Computed values

DD-RSH-CAM gives substitutional erbium on the antimony site in tellurantimony (Sb₂Te₃) (remark: this method missed its lab check) a sole stable charge state of 0.00 e.